Simulation summary

We ran LC-ωPBE-D3(BJ)/SMD//B3LYP-D4 on the aqueous-phase oxidation of InCl₂(H₂O)-NH₂ (a model cluster for InN) with H₂O₂ at the In-N bond (multistep oxidation in 1 M etchant with 3 extra explicit solvent waters) (remark: this method missed its lab check; includes the metal's uptake of water; the metal may hold too few waters) and found that its G(reactant complex) − G(separated reactants) at 25 °C is -1.3 kJ/mol and its G_rel of the In–O bond-forming, H-transfer transition state TS1 (25 °C, zero at separated reactants) is 36.9 kJ/mol.
We ran DLPNO-CCSD(T)/CBS//B3LYP-D4 plus ωB97M-V/SMD solvation on the aqueous cleavage of the Ge-O bond of Ge(OH)3-OSiH3 (a cluster model of SiGe's oxide) by water (no further explicit waters, etchant at 1 mol/L, direct path with no adduct) (remark: this method missed its lab check) and found that its G(reactant complex) − G(separated reactants) at 25 °C is 12.8 kJ/mol, its free energy of the activated complex relative to the isolated reactants, new Ge-O bond forming as an old Ge-O bond breaks with H transfer, 25 °C is 122.1 kJ/mol and its ΔG of the product complex vs. separated reactants (25 °C) is 26.2 kJ/mol.
When Si-N bond breaking by H₃PO₄(aq) plus H₃O⁺(aq) in SiCN modeled as a Si(CH₃)₂(NH₂)-NHSiH₃ cluster (associative reaction path, 1 M etchant as a preformed complex, 3 added explicit waters) is calculated with PBE0-D3(BJ)/SMD//B3LYP-D4 (remark: this method missed its lab check), the G(reactant complex) − G(separated reactants) at 25 °C is -42.9 kJ/mol, the ΔG of the first intermediate (adduct) vs. separated reactants at 25 °C is -33.2 kJ/mol, the ΔG(separated reactants → TS2) at 25 °C (H transfer) is -28.5 kJ/mol, the Gibbs energy ΔG of the 2nd intermediate (addition complex) relative to the infinitely separated reactants at 25 °C is -60.0 kJ/mol, the ΔG‡ for Si-N bond cleavage via TS3 measured from the separated reactants at 25 °C is -50.3 kJ/mol and the ΔG of the product complex vs. separated reactants (25 °C) is -86.7 kJ/mol.
When HF-mediated hydrolytic cleavage of the Si–Cl bond of SiCl₂(OH)-Cl in water (3 additional explicit water molecules, 1 M etchant, associative mechanism) is calculated with PBE0-D3(BJ)/SMD//B3LYP-D4 (remark: this method missed its lab check), the G(reactant complex) − G(separated reactants) at 25 °C is 11.1 kJ/mol.
When Si–N bond cleavage by HF at SiF₂-NH in the SiF₂NH(SiH₂NH)₃ ring (silicon nitride cluster model) in aqueous solution (3 additional explicit water molecules, 1 M etchant, associative mechanism) is calculated with LC-ωPBE-D3(BJ)/SMD//B3LYP-D4 (remark: this method missed its lab check), the G(reactant complex) − G(separated reactants) at 25 °C is 29.6 kJ/mol, the G_rel of the Si–F bond-forming, H-transfer transition state TS1 (25 °C, zero at separated reactants) is 35.5 kJ/mol, the ΔG of the first intermediate (adduct) vs. separated reactants at 25 °C is -2.2 kJ/mol, the ΔG(separated reactants → TS2) at 25 °C (H transfer) is 11.6 kJ/mol, the Gibbs energy ΔG of the 2nd intermediate (addition complex) relative to the infinitely separated reactants at 25 °C is -11.9 kJ/mol and the TS3 free energy referenced to the free reactants (Si-O bond making, 25 °C) is 18.4 kJ/mol.
We ran ωB97M-V/C-PCM//B3LYP-D4 on Si-F acid hydrolysis of Si(SiH₃)₃-F with H₃O⁺ (halogen-etched Si cluster model, aqueous) (4 additional explicit water molecules, 1 M etchant, associative mechanism) (remark: this method missed its lab check; probably too high, as the hydronium must stay beside the bond) and found that its G(reactant complex) − G(separated reactants) at 25 °C is 36.9 kJ/mol, its Gibbs energy of the addition intermediate at 25 °C measured from the isolated reactants is 79.9 kJ/mol and its ΔG of the product complex vs. separated reactants (25 °C) is 57.9 kJ/mol.
We ran PBE0-D3(BJ)/SMD//B3LYP-D4 on aqueous-phase Si–O bond breaking by H₃PO₄ in the Si(OH)₃-OC₂H₅ cluster modelling deposited SiO₂ (3 additional explicit water molecules, 1 M etchant, associative mechanism) (remark: this method missed its lab check) and found that its G(reactant complex) − G(separated reactants) at 25 °C is 2.1 kJ/mol, its G_rel of the Si–O bond-forming, H-transfer transition state TS1 (25 °C, zero at separated reactants) is 56.4 kJ/mol, its Gibbs energy of the addition intermediate at 25 °C measured from the isolated reactants is 51.1 kJ/mol, its Gibbs free energy of TS2 (Si–O bond cleavage) relative to the separated reactants at 25 °C is 54.5 kJ/mol and its ΔG of the product complex vs. separated reactants (25 °C) is 2.1 kJ/mol.
When the aqueous cleavage of the Si-O bond of Si(OH)2-O in the ring Si(OH)2O(SiH2O)2 (a cluster model of strained SiO2) by two HF (3 further explicit waters, etchant at 1 mol/L, its parts already together, associative path) is calculated with r2SCAN-D4/SMD//B3LYP-D4 (remark: this method missed its lab check), the G(reactant complex) − G(separated reactants) at 25 °C is 15.8 kJ/mol, the Gibbs free energy change at 25 °C from the separated reactants to transition state 1 (Si-F bond-forming step) is 48.7 kJ/mol, the Gibbs energy of the addition intermediate at 25 °C measured from the isolated reactants is 33.3 kJ/mol, the free energy at 25 °C of the transition state TS2 for Si–O cleavage with 3-fold H transfer relative to the reactants at infinite separation is 40.6 kJ/mol and the ΔG of the product complex vs. separated reactants (25 °C) is -5.9 kJ/mol.
When the aqueous cleavage of the Si-N bond of the silicon oxynitride cluster model Si(OSiH₃)₃-NHSiH₃ by F⁻ with NH₄⁺ (associative reaction path, 1 M etchant as a preformed complex, 3 added explicit waters) is calculated with r2SCAN-D4/SMD//B3LYP-D4 (remark: this method missed its lab check), the G(reactant complex) − G(separated reactants) at 25 °C is 30.7 kJ/mol, the Gibbs free energy change at 25 °C from the separated reactants to transition state 1 (Si-F bond-forming step) is 40.4 kJ/mol, the ΔG of the first intermediate (adduct) vs. separated reactants at 25 °C is 18.9 kJ/mol, the ΔG(separated reactants → TS2) at 25 °C (H transfer) is 43.5 kJ/mol, the Gibbs energy ΔG of the 2nd intermediate (addition complex) relative to the infinitely separated reactants at 25 °C is 24.2 kJ/mol and the ΔG‡ for Si-N bond cleavage via TS3 measured from the separated reactants at 25 °C is 48.4 kJ/mol.
When neutral aqueous hydrolysis of Ge(OH)F₂–SiH₃ (a cluster mimicking SiGe) at the Ge–Si bond (extra explicit H2O: 3, medium: pure water, mechanism: associative) is calculated with LC-ωPBE-D3(BJ)/SMD//B3LYP-D4 (remark: this method missed its lab check), the G(reactant complex) − G(separated reactants) at 25 °C is 16.0 kJ/mol, the G_rel of the Ge–O bond-forming, H-transfer transition state TS1 (25 °C, zero at separated reactants) is 49.3 kJ/mol, the Gibbs energy of the addition intermediate at 25 °C measured from the isolated reactants is 24.4 kJ/mol, the relative Gibbs energy of TS2 (Ge-Si cleavage and H transfer, 25 °C, separated reactants = 0) is 194.2 kJ/mol and the ΔG of the product complex vs. separated reactants (25 °C) is 6.2 kJ/mol.
We ran r2SCAN-D4/SMD//B3LYP-D4 on the reaction of H₃O⁺(aq) with the GeSe model cluster GeH₂(OH)-SeGeH₃ that hydrolyzes the Ge–Se bond (3 additional explicit water molecules, 1 M etchant, associative mechanism) (remark: this method missed its lab check; probably too high, as the hydronium must stay beside the bond) and found that its G(reactant complex) − G(separated reactants) at 25 °C is 23.0 kJ/mol, its Gibbs energy of TS1 with respect to the separated reactants at 25 °C, step with 4 H transfers is 99.1 kJ/mol, its Gibbs free energy of the first intermediate (bond intact) relative to the separated reactants at 25 °C is 93.3 kJ/mol, its Gibbs energy ΔG of the 2nd intermediate (addition complex) relative to the infinitely separated reactants at 25 °C is 77.4 kJ/mol and its ΔG of the product complex vs. separated reactants (25 °C) is 53.0 kJ/mol.
We ran LC-ωPBE-D3(BJ)/SMD//B3LYP-D4 on the aqueous cleavage of the Si-O bond of Si(OSiH3)(CH3)2-OSiH3 (a cluster model of a low-k organosilicate) by F⁻ with NH4⁺ (3 further explicit waters, etchant at 1 mol/L, its parts already together, associative path) (remark: this method missed its lab check) and found that its G(reactant complex) − G(separated reactants) at 25 °C is 36.0 kJ/mol, its Gibbs free energy change at 25 °C from the separated reactants to transition state 1 (Si-F bond-forming step) is 70.7 kJ/mol, its Gibbs energy of the addition intermediate at 25 °C measured from the isolated reactants is 67.3 kJ/mol, its Gibbs free energy of TS2 (Si–O bond cleavage) relative to the separated reactants at 25 °C is 84.7 kJ/mol and its ΔG of the product complex vs. separated reactants (25 °C) is 60.3 kJ/mol.
We ran ωB97M-V/C-PCM//B3LYP-D4 on Si–O bond cleavage in Si(OH)₂F-OSi(OH)₃ (a cluster model of SiO₂) by HF₂⁻ in aqueous solution (4 additional explicit water molecules, 1 M etchant, associative mechanism) (remark: this method missed its lab check) and found that its G(reactant complex) − G(separated reactants) at 25 °C is -3.9 kJ/mol, its G_rel of the Si–F bond-forming, H-transfer transition state TS1 (25 °C, zero at separated reactants) is 20.0 kJ/mol, its Gibbs energy of the addition intermediate at 25 °C measured from the isolated reactants is -1.0 kJ/mol and its ΔG of the product complex vs. separated reactants (25 °C) is -18.9 kJ/mol.
When OH⁻-induced cleavage of the Si-C bond of SiF₃-C₂H₅ in water (cluster model of an as-deposited or plasma-treated low-k film) (3 additional explicit water molecules, 1 M etchant, associative mechanism) is calculated with PBE0-D3(BJ)/SMD//B3LYP-D4 (remark: this method missed its lab check), the G(reactant complex) − G(separated reactants) at 25 °C is 35.5 kJ/mol, the G_rel of the Si–O bond-forming, H-transfer transition state TS1 (25 °C, zero at separated reactants) is 38.8 kJ/mol, the Gibbs energy of the addition intermediate at 25 °C measured from the isolated reactants is -36.3 kJ/mol, the Gibbs energy of TS II relative to the separated reactants, Si–O bond formation, Si–C bond cleavage and H transfer, 25 °C is 101.2 kJ/mol and the ΔG of the product complex vs. separated reactants (25 °C) is -136.9 kJ/mol.
When the aqueous cleavage of the Si-N bond of Si(SiH3)2(NH2)-NHSiH3 (a cluster model of silicon-rich nitride) by HF with H3O⁺ (associative reaction path, 1 M etchant as a preformed complex, 3 added explicit waters) is calculated with ωB97M-V/SMD//B3LYP-D4 (remark: this method missed its lab check), the G(reactant complex) − G(separated reactants) at 25 °C is -25.5 kJ/mol, the free energy of TS1 with respect to the isolated reactants at 25 °C (Si–F formation with 2 H transfers) is -15.7 kJ/mol, the ΔG of the first intermediate (adduct) vs. separated reactants at 25 °C is -45.5 kJ/mol, the ΔG(separated reactants → TS2) at 25 °C (H transfer) is -41.4 kJ/mol, the Gibbs energy ΔG of the 2nd intermediate (addition complex) relative to the infinitely separated reactants at 25 °C is -59.2 kJ/mol and the ΔG of the product complex vs. separated reactants (25 °C) is -96.0 kJ/mol.
We ran r2SCAN-D4/SMD//B3LYP-D4 on aqueous HF etching of the Si–Si bond in SiH₂(NH₂)-SiH₃, a cluster model of Si-rich nitride (3 additional explicit water molecules, 1 M etchant, associative mechanism) (remark: this method missed its lab check) and found that its G(reactant complex) − G(separated reactants) at 25 °C is 7.8 kJ/mol, its Gibbs free energy change at 25 °C from the separated reactants to transition state 1 (Si-F bond-forming step) is 16.1 kJ/mol, its ΔG of the first intermediate (adduct) vs. separated reactants at 25 °C is -38.0 kJ/mol, its Gibbs energy ΔG of the 2nd intermediate (addition complex) relative to the infinitely separated reactants at 25 °C is 6.6 kJ/mol, its relative free energy of TS3 with respect to the isolated reactants (Si-Si bond scission, at 25 °C) is 43.3 kJ/mol and its relative Gibbs energy of IM3 at 25 °C (bond broken, new group bound to the center, separated reactants = 0) is 27.3 kJ/mol.
We ran r2SCAN-D4/SMD//B3LYP-D4 on aqueous Ge–Ge hydrolysis of the germanium model cluster Ge(GeH₃)(OH)F–GeH₃ (extra explicit H2O: 3, medium: pure water, mechanism: associative) (remark: this method missed its lab check) and found that its G(reactant complex) − G(separated reactants) at 25 °C is 10.8 kJ/mol, its ΔG of the first intermediate (adduct) vs. separated reactants at 25 °C is 56.9 kJ/mol, its ΔG(TS2, Ge–Ge cleavage) vs. separated reactants at 25 °C is 127.0 kJ/mol, its Gibbs free energy of the second intermediate (bond cleaved, new group on the central atom) relative to the separated reactants at 25 °C is 121.0 kJ/mol and its ΔG of the product complex vs. separated reactants (25 °C) is 9.2 kJ/mol.
We ran PBE0-D3(BJ)/SMD//B3LYP-D4 on the aqueous cleavage of the Ti-O bond of Ti(OH)2F-OTi(OH)3 (a cluster model of TiO2) by HF2⁻ (3 further explicit waters, etchant at 1 mol/L, a path on which the metal first binds the new group) (remark: this method missed its lab check; includes the metal's uptake of water; the metal may hold too few waters; forms with a further bridge, which can be much lower, were left out) and found that its G(reactant complex) − G(separated reactants) at 25 °C is 2.8 kJ/mol, its Gibbs free energy change at 25 °C from the separated reactants to transition state 1 (Ti-F bond-forming step) is 12.9 kJ/mol, its Gibbs energy change at 25 °C from the separated reactants to the first intermediate (bond uncleaved, metal bearing a new group other than water) is -31.9 kJ/mol, its ΔG of TS2 vs. separated reactants (Ti–F formation, 25 °C) is -16.6 kJ/mol, its Gibbs free energy change at 25 °C from the separated reactants to the second intermediate, with the bond intact and a new non-water ligand on the metal center is -48.2 kJ/mol and its ΔG‡ for Ti-O bond cleavage via TS3 measured from the separated reactants at 25 °C is 6.1 kJ/mol.
When the reaction Si(OH)₃-OAl(OH)₂(H₂O) + HF₂⁻ (aqueous Si–O cleavage, Al silicate cluster model) (3 additional explicit water molecules, 1 M etchant, associative mechanism) is calculated with ωB97M-V/C-PCM//B3LYP-D4 (remark: this method missed its lab check; includes the metal's uptake of water; the metal may hold too few waters; forms with a further bridge, which can be much lower, were left out), the G(reactant complex) − G(separated reactants) at 25 °C is -23.4 kJ/mol, the Gibbs free energy change at 25 °C from the separated reactants to transition state 1 (Si-F bond-forming step) is 13.7 kJ/mol and the ΔG of the first intermediate (adduct) vs. separated reactants at 25 °C is 12.5 kJ/mol.
We ran ωB97M-V/C-PCM//B3LYP-D4 on the aqueous cleavage of the Ge-Si bond of Ge(OH)-Si at a corner of a ten-atom cage cut from silicon and capped with H, as on a (111) face, with Si elsewhere (a cluster model of SiGe) by HF2⁻ (direct mechanism with no adduct intermediate, 3 additional explicit waters, etchant concentration 1 mol/L) (remark: this method missed its lab check) and found that its G(reactant complex) − G(separated reactants) at 25 °C is 25.1 kJ/mol, its free-energy barrier from the separated reactants at 25 °C for forming Ge–F and breaking Ge–Si with 2 H transfers is 153.7 kJ/mol and its ΔG of the product complex vs. separated reactants (25 °C) is 29.9 kJ/mol.
We ran LC-ωPBE-D3(BJ)/SMD//B3LYP-D4 on Si-O bond rupture in the Si(CH₂NH₂)(OH)₂-OSiH₃ model cluster by H₃PO₄-assisted water attack in aqueous solution, representing a low-k film or a silane monolayer (3 additional explicit water molecules, 1 M etchant, associative mechanism) (remark: this method missed its lab check) and found that its G(reactant complex) − G(separated reactants) at 25 °C is -33.9 kJ/mol, its Gibbs free energy change at 25 °C from the separated reactants to transition state 1 (Si-O bond-forming step) is 4.2 kJ/mol, its ΔG of the first intermediate (adduct) vs. separated reactants at 25 °C is 1.1 kJ/mol, its ΔG(separated reactants → TS2) at 25 °C (H transfer) is 13.1 kJ/mol, its Gibbs energy ΔG of the 2nd intermediate (addition complex) relative to the infinitely separated reactants at 25 °C is 10.9 kJ/mol and its Gibbs free energy of TS3 (Si-O bond cleavage and H transfer) relative to the separated reactants at 25 °C is 14.1 kJ/mol.
When the aqueous cleavage of the Si-O bond of SiF-O at a bridgehead of the cage Si(OSiH2O)3SiH (a cluster model of SiO2) by F⁻ (3 additional explicit water molecules, 1 M etchant, associative mechanism) is calculated with r2SCAN-D4/SMD//B3LYP-D4 (remark: this method missed its lab check), the G(reactant complex) − G(separated reactants) at 25 °C is 37.1 kJ/mol, the Gibbs free energy change at 25 °C from the separated reactants to transition state 1 (Si-F bond-forming step) is 38.8 kJ/mol, the Gibbs energy of the addition intermediate at 25 °C measured from the isolated reactants is 6.4 kJ/mol, the Gibbs free energy of TS2 (Si–O bond cleavage) relative to the separated reactants at 25 °C is 45.2 kJ/mol and the ΔG of the product complex vs. separated reactants (25 °C) is -11.0 kJ/mol.
We ran ωB97M-V/C-PCM//B3LYP-D4 on aqueous Ge–Ge hydrolysis of the germanium model cluster GeH₂(GeH₃)–GeH₃ (neat H₂O, direct path not via an adduct, 4 added explicit H₂O) (remark: this method missed its lab check) and found that its G(reactant complex) − G(separated reactants) at 25 °C is 42.6 kJ/mol, its Gibbs energy of the first transition state relative to the separated reactants, Ge-O forms, Ge-Ge breaks and 2 H transfers, 25 °C is 187.5 kJ/mol, its relative free energy of the post-cleavage intermediate carrying a new group on its center (25 °C, sum of isolated reactants set to zero) is 184.9 kJ/mol and its ΔG of the product complex vs. separated reactants (25 °C) is 52.8 kJ/mol.
We ran ωB97M-V/SMD//B3LYP-D4 on the cleavage of the Si(OH)₂-O Si-O bond in ring Si(OH)₂O(SiH₂O)₄ (SiO₂ cluster model) by water with the help of NH₃, in water (3 additional explicit water molecules, 1 M etchant, associative mechanism) (remark: this method missed its lab check) and found that its G(reactant complex) − G(separated reactants) at 25 °C is 5.0 kJ/mol, its G_rel of the Si–O bond-forming, H-transfer transition state TS1 (25 °C, zero at separated reactants) is 44.5 kJ/mol, its Gibbs energy of the addition intermediate at 25 °C measured from the isolated reactants is 34.9 kJ/mol, its Gibbs free energy of TS2 (Si–O bond cleavage) relative to the separated reactants at 25 °C is 55.6 kJ/mol and its ΔG of the product complex vs. separated reactants (25 °C) is 16.5 kJ/mol.